crystal, space group, system, theory, remark, result
"bare, unpassivated (101) surface of the anatase polymorph of TiO₂", -, "N atom (bonded to 2 C, and to Ti of the surface) of intact adsorbed pyridine, adsorbate coverage of 0.86 per nm²", r²SCAN on r²SCAN+rVV10 geometries, -, ground-state QTAIM charge of N -1.35 e; Bader charge of N with the core hole (hole charge included) -1.21 e; Bader electrons gained by the adsorbate upon core-hole creation (overestimates the charge transfer) 0.15
amorphous In-Ga mixed oxide with a molar In-to-Ga ratio of 1:5, -, "O atom (bonded to 2 Ga; to 3 Ga without the defect; 1.63 Å from the defect) at an O vacancy (charge +2; the missing O was bonded to 3 Ga; nearest metals Ga at 1.8 Å, Ga at 2.0 Å, Ga at 2.3 Å, Ga at 2.5 Å and Ga at 3.2 Å)", LAK on r²SCAN geometries, such values missed their lab check; a learned potential made the glass; includes a lasting rearrangement of the glass, electric quadrupole coupling constant C_Q of the O-17 nucleus -4.90 MHz
amorphous In-Ga oxide (In:Ga = 1:2), -, "In atom (bonded to 5 O and 1 H; to 5 O without the defect; 2.10 Å from the defect) at interstitial H (charge -1; as H on metal; nearest metals Ga at 1.8 Å, In at 2.0 Å, In at 2.1 Å, Ga at 3.0 Å and Ga at 3.6 Å)", DFT (r2SCAN), "such values missed their lab check, which had only other elements; a learned potential made the glass; usually not the lowest form at this charge", ¹¹⁵In quadrupole coupling C_Q (eQV_zz/h) 231 MHz; η (EFG) 0.40
amorphous In-Zn oxide (In:Zn = 2:1), -, "Zn atom (neighbours O at 1.94, 2.02, 2.06 and 2.10 Å; nearest metal Zn at 2.93 Å; 4.0 Å from the defect) at an O vacancy holding one H (charge 0; as H on metal; the missing O was bonded to 2 In and 2 Zn; nearest metals Zn at 1.8 Å, Zn at 2.1 Å, In at 2.5 Å, In at 2.8 Å and In at 3.1 Å)", HSE06 on r²SCAN geometries, a learned potential made the glass; it may ionize in a larger cell; this form is never the stable one in HSE06, spin-up minus spin-down s-electron count in the atomic PAW sphere 0.008 electrons; on-site p spin magnetisation within the PAW radius 0.014 electrons; d component of the site-projected spin magnetisation (PAW sphere) 0.009 electrons
the transition state of the gas-phase ligand exchange MoH2(EtCp)2 + SiH2Cl2 → MoH(EtCp)2Cl + SiH3Cl, -, singlet path, ωB97X-D3(BJ), -, length of the developing silicon–hydrogen bond 1.49 Å; Mayer's bond order for the nascent silicon-hydrogen bond 0.77
H interstitial close to the Si(111)/Si₃N₄ interface, -, "0.3 Å into the Si from interface 1, bonded to 1 N at charge +1, bonded to 1 Si at charge -1, Fermi level at the VBM of Si, against H2 molecules", DFT (r2SCAN), one site in one model; its depth differs with its charge; not checked against measurements, ΔHf (q = +1) -0.32 eV
(101̄0) surface of AlN with one NH₂ group bonded to each outermost aluminum and one hydrogen atom to each outermost nitrogen, -, "band of the bend of NH bonded to three Al (the 3rd highest in wavenumber of 4 such; one mode per cell) at the reacting site after the step N-H* + HfCl4 → N-HfCl3* + HCl, simulation cell of 0.9 nm²", DFT-PBEsol, the product may have lower forms, harmonic vibrational frequency 938 cm^-1
bare Cu(100), -, "surface Cu atom (bonded to H and 8 Cu; level with the adsorbate-free surface's top heavy atom; one of 4 alike) beside the adsorbed product of the step NH3 → NH2* + H* (NH3 dissociates at a bond to H), coverage 0.99 per nm²", RPBE ΔSCF on r²SCAN+rVV10 geometries, the product may have lower forms, Cu 2p3/2 core-level binding energy relative to EF (calibrated against one experimental peak) 932.62 eV; Cu 2p3/2 chemical shift referenced to the substrate's own Cu 2p3/2 line -0.20 eV
surface decomposition of HCHO* to HCO* + H* on the Al termination of Ni₂Al₃(101̄1), -, -, harmonic transition-state theory on RPBE//rev-vdW-DF2, "the barrier may be too low, as DFT didn't follow the whole path", "log10 kf(200 °C) in s⁻¹ 5.6; log10 kf(300 °C) in s⁻¹ 7.0; log10 kf(400 °C) in s⁻¹ 7.9; log10 kb (s⁻¹ per site, unit coverages) at 300 °C 5.4; log10 of the reaction probability per gas-surface collision at 300 °C 0.0"
diamond cubic Si, -, "complex of a substitutional Te impurity and a substitutional Se impurity (Te_Si–Se_Si), charge 0, atom: Te with 3 Si at 2.57 Å and 1 Se at 3.26 Å, part of the defect", HSE06 ΔSCF on r²SCAN geometries, "such values missed their lab check, which had only other elements; one k-point can split like atoms by about 0.3 eV", Te 3d XPS chemical shift vs. Te on the Si site (q = +2) -1.68 eV
monoclinic HfO₂(001) hydroxylated to 7.6 bridged OH groups/nm², -, "C atom (in CHO2; bonded to H and 2 O) of reacted HCOOH (split into CHO2 (on Hf) and H (on O)), adsorbate coverage of 0.95 per nm²", HSE06 ΔSCF on r²SCAN+rVV10 geometries, "not checked against measurements; other products may be lower; less sure, as electrons probably drifted into a level that the hole pulls down", C 1s XPS peak shift on the binding-energy scale (zero at C bonded to H and 2 O in gas-phase HCOOH) -1.99 eV
the reaction Rh(acac)(cod)* → Rh(CH3C(O)CHC(CH2)O)(cod)* + H* on Rh(211) precovered with 7.9 O per nm², -, "1.78 nm² cell, acac: acetylacetonate, cod: 1,5-cyclooctadiene", harmonic transition-state theory on RPBE//rev-vdW-DF2, "the surface itself rearranges; may be too fast, as any rise to the separated fragments isn't counted; the reactant is unbound in this method, so this means little", log10 kf(200 °C) in s⁻¹ -3.4; log10 kf(300 °C) in s⁻¹ -0.6; log10 kf(400 °C) in s⁻¹ 1.4
amorphous In-Zn oxide (In:Zn = 1:3), -, "Zn atom (bonded to 4 O; 2.67 Å from the defect) at an O vacancy (charge +2; the missing O was bonded to 1 In and 3 Zn; nearest metals Zn at 2.4 Å, In at 2.4 Å, Zn at 2.5 Å, Zn at 2.7 Å and Zn at 2.9 Å)", LAK on r²SCAN geometries, such values missed their lab check; a learned potential made the glass, electric quadrupole interaction constant C_Q(⁶⁷Zn) 24.9 MHz
amorphous InGaZnO_x (In/Ga/Zn molar ratio 4/1/1), -, "O atom (bonded to 2 In, 1 Ga and 1 Zn; 2.66 Å from the defect) at interstitial H (charge +1; as a hydroxyl; nearest metals Zn at 2.4 Å, Zn at 2.5 Å, In at 2.6 Å, Ga at 2.6 Å and Ga at 2.8 Å)", DFT (r2SCAN), "not checked against measurements; a learned potential made the glass; without the cell's charged background, about 0.2 eV higher per unit of positive charge; with the core hole its sign may differ", initial-state oxygen 1s core-electron binding energy minus its mean value in the film without defects 0.44 eV; initial-state O 1s core-level binding energy shift relative to the same atom in the defect-free structure 0.14 eV
4H-CSi, P6₃mc, "complex of Sc at the Si position and P at the C position (Sc_Si–P_C), on the quasi-cubic site of C and the quasi-cubic site of Si, net spin 1 μB at charge +1 and 0 μB at charge 0", hybrid DFT (HSE06), "such barriers missed their lab check, and real ones can be far lower", "classical h⁺ capture barrier (CCD curve crossing, q_initial = 0) 0.00 eV; Marcus barrier for valence-band hole capture by the 0 charge state 0.00 eV"
a-GeO₂, -, "reaction Ge-O + NH3 → Ge-NH2 + H-O of one molecule with one Ge-O bond, one site chosen for a low-lying TS, d(Ge–O) = 1.77 Å, ∠Ge–O–Ge = 114°, 4 O on the attacked Ge, 2 Ge on the leaving O", r²SCAN+rVV10, this method missed its lab check on reaction energies; a learned potential made the glass, ΔEr with respect to the isolated gas molecule and the empty glass host (exothermic if < 0) -0.75 eV
h-BN, P63/mmc, "Al on B's site next to B on N's site, at the measured lattice, charge -1, spin 1/2, about Cs symmetry, nucleus: N with 3 B at 1.42 to 1.53 Å, 2.62 Å from the atom with the most spin, mean of 2 alike", hybrid DFT (HSE06), -, isotropic hyperfine parameter A_iso of ¹⁴N 6.55 MHz; axial part b of the ¹⁴N hyperfine interaction (A∥ = a_iso + 2b) 1.36 MHz; CQ(¹⁴N) -0.80 MHz; quadrupole asymmetry parameter 0.43; net spin within the atom's Voronoi cell 0.024 electrons; site-projected net spin of s character (PAW sphere) 0.002 electrons
bare Ru(0001), -, "one impact of a neutral 50 eV Ar atom, incident along the normal, on a line that passes 1.49 Å from Ru at the top and 1.54 Å from Ru at the top, slab at 0 K, depths below the host's highest atom, negative above it", r²SCAN molecular dynamics, "one trajectory, not a mean", projectile kinetic energy at 0.8 fs 50.03 eV; projectile kinetic energy at 5 fs 49.96 eV; projectile kinetic energy at 9.2 fs 49.60 eV; projectile kinetic energy at 13.4 fs 48.14 eV; projectile kinetic energy at 17.8 fs 42.41 eV; projectile kinetic energy at 22.7 fs 27.41 eV
clean Si₀.₇₅Ge₀.₂₅(001)(2×1), -, "band of the symmetric P-H stretch of PH2 bonded to Si (one mode per cell) at the reacting site after the step PH3(g) → PH2* + H* (at the two atoms of one dimer (bare Si and bare Si)), simulation cell of 2.4 nm²", DFT-PBEsol, the product may have lower forms, average length of the bonds undergoing the stretching vibration 1.439 Å
m-O₂Zr, -, "Ir at the Zr position (Ir_Zr), charge +1, spin 1, about C1 symmetry, nucleus: Zr with 7 O at 2.04 to 2.27 Å, 3.21 Å from the atom with the most spin", hybrid DFT (HSE06), hardly checked against measurements for such a metal; the ground state is unsure; the isotropic part is numerically unsure by about 3 MHz; the isotropic part lacks core polarization, A(⁹¹Zr) principal value (smallest in magnitude) -8.81 MHz; ⁹¹Zr principal hyperfine coupling constant of intermediate magnitude -9.34 MHz; largest-magnitude principal value of the ⁹¹Zr hyperfine tensor -13.4 MHz
aqueous-phase acidic hydrolysis of the silicon–nitrogen bond by H₃O⁺ in silicon nitride modeled as the SiF₃-NHSiH₃ cluster, -, "4 extra explicit H2O, [etchant] = 1 M, associative pathway", PBE0-D3(BJ)/SMD//B3LYP-D4, "this method missed its lab check; the change with temperature is unreliable; probably too high, as the hydronium must stay beside the bond; ωB97M-V's Si-N barriers are far below those from measured etch rates", log10 of the per-bond transition state theory rate in s⁻¹ at 80 °C in 1 M etchant 5.2; log10 of the per-bond transition state theory rate in s⁻¹ at 160 °C in 1 M etchant 4.9
a-InGaZnO₄ functionalized with OH at 6.9 groups/nm², -, "Zn atom (bonded to 2 C, and to O of the surface) of intact adsorbed ZnEt2, adsorbate coverage of 0.43 per nm²", HSE06 ΔSCF on r²SCAN+rVV10 geometries, "not checked against measurements; one small patch, and a learned potential made the glass; the surface is metastable, as it has a lower form", Zn 2p3/2 CLS relative to Zn with 2 C neighbors in gaseous Zn(C2H5)2 -1.94 eV
ScPtGa, Pnma, -, r²SCAN+SOC, not checked against measurements, "ballistic conductance per unit area across the (111) plane 0.536 ×10¹⁵ S/m²; mean ballistic G/A, averaged over all planes 0.511 ×10¹⁵ S/m²"
excess oxygen atom in a-Ni₅₀Zr₅₀, -, "one cell, migration-limiting saddle on the easiest endless route, neighbours Ni 1.92 Å, Zr 2.06 Å, Zr 2.10 Å, Zr 2.17 Å, zero-point energy not included", DFT (r2SCAN), not checked against measurements; for H in metallic glasses such barriers are mostly above the measured ones; a learned potential made the glass, "permeation activation energy (per atom, referenced to gas-phase triplet O₂) -3.67 eV"